Calculated properties

Within r2SCAN, the substitutional-interstitial Ti-O pair (Ti on the Nb site) in Nb (Im-3m, no. 229) (108-site supercell, pair separation 1.95 Å, 4 common host neighbors, O coordinated by 5 Nb) is found to have a minimum O-Nb distance of 2.08 angstrom.